r²SCAN predicts that a (1 1 0)-oriented RuV₃ surface (Fm-3m, #225) (film thickness 4.2 Å) has a nearest-neighbor distance averaged over all atoms of 2.427 Å, a film thickness t from the outermost nuclear positions of 2.049 Å and a shortest nearest-neighbor distance of 2.416 Å. r²SCAN predicts that the (010) surface of Sc3P2 (Pnma) (7.5 Å film) has a nearest-neighbor distance averaged over all atoms of 2.598 Å, a film thickness t from the outermost nuclear positions of 5.959 Å and a shortest nearest-neighbor distance of 2.558 Å. r²SCAN predicts that a (11-20)-oriented BiHgRbBr₆ surface (P312, #149) (film thickness 3.7 Å) has a nearest-neighbor distance averaged over all atoms of 2.749 Å, a film thickness t from the outermost nuclear positions of 3.561 Å and a shortest nearest-neighbor distance of 2.470 Å. r²SCAN predicts that a (10-10)-oriented BiCa surface (P6₃/mmc, #194) (film thickness 8.4 Å) has a nearest-neighbor distance averaged over all atoms of 3.191 Å, a film thickness t from the outermost nuclear positions of 6.216 Å and a shortest nearest-neighbor distance of 3.150 Å. r²SCAN gives a (0 1 0)-oriented Al₂GaNiPd₂Hf₃ surface (Amm2, #38) (film thickness 12.2 Å) a nearest-neighbor distance averaged over all atoms of 2.598 Å, a film thickness t from the outermost nuclear positions of 10.55 Å and a shortest nearest-neighbor distance of 2.451 Å. r²SCAN gives the (110) surface of NiBi2 (Pa-3) (4.6 Å film) a nearest-neighbor distance averaged over all atoms of 2.673 Å, a film thickness t from the outermost nuclear positions of 3.315 Å and a shortest nearest-neighbor distance of 2.652 Å. r²SCAN gives a (1 0 0)-oriented Bi₂Sc₂La₂P surface (I4/mmm, #139) (film thickness 4.8 Å) a nearest-neighbor distance averaged over all atoms of 2.798 Å, a film thickness t from the outermost nuclear positions of 3.394 Å and a shortest nearest-neighbor distance of 2.532 Å. PBEsol gives a (10-10)-oriented AlAu₅ surface (P-62m, #189) (film thickness 12.9 Å) a nearest-neighbor distance averaged over all atoms of 2.744 Å, a film thickness t from the outermost nuclear positions of 11.30 Å and a shortest nearest-neighbor distance of 2.656 Å. HSE06 gives a (1 0 0)-oriented AlIn₂AsSb₂ surface (I-4m2, #119) (film thickness 6.6 Å) a nearest-neighbor distance averaged over all atoms of 2.672 Å, a film thickness t from the outermost nuclear positions of 5.084 Å and a shortest nearest-neighbor distance of 2.641 Å. r2SCAN+rVV10 predicts that a freestanding sheet of SnWS₄ (Pmmn, #59) (number of layers: 3) has a nearest-neighbor distance averaged over all atoms of 2.444 Å, a vertical height h between the lowest and highest atoms of 15.08 Å and an average interlayer distance d of 5.990 Å. r²SCAN gives a (1 0 0)-oriented Mo₂WO₆ surface (P4₂/mnm, #136) (film thickness 7.4 Å) a nearest-neighbor distance averaged over all atoms of 1.916 Å, a film thickness t from the outermost nuclear positions of 7.487 Å and a shortest nearest-neighbor distance of 1.833 Å. PBEsol gives a (11-20)-oriented Al₂GdSi₂ surface (P-3m1, #164) (film thickness 8.3 Å) a nearest-neighbor distance averaged over all atoms of 2.566 Å, a film thickness t from the outermost nuclear positions of 6.575 Å and a shortest nearest-neighbor distance of 2.473 Å. r²SCAN predicts that the (010) surface of NbPd2 (Immm) (9.8 Å film) has a nearest-neighbor distance averaged over all atoms of 2.744 Å, a film thickness t from the outermost nuclear positions of 7.904 Å and a shortest nearest-neighbor distance of 2.709 Å. r²SCAN gives a (1 1 0)-oriented AlAg₂La₈ surface (C2/m, #12) (film thickness 14.8 Å) a nearest-neighbor distance averaged over all atoms of 3.098 Å, a film thickness t from the outermost nuclear positions of 14.41 Å and a shortest nearest-neighbor distance of 2.997 Å. HSE06 predicts that the (110) surface of Mg2SeTe (P4/mmm) (11.4 Å film) has a nearest-neighbor distance averaged over all atoms of 2.741 Å, a film thickness t from the outermost nuclear positions of 9.325 Å and a shortest nearest-neighbor distance of 2.582 Å. PBEsol predicts that the (1 1 0) facet of tin ditelluride (SnTe₂) (Pa-3, #205) (film thickness 10.6 Å) has a nearest-neighbor distance averaged over all atoms of 2.882 Å, a film thickness t from the outermost nuclear positions of 8.961 Å and a shortest nearest-neighbor distance of 2.744 Å.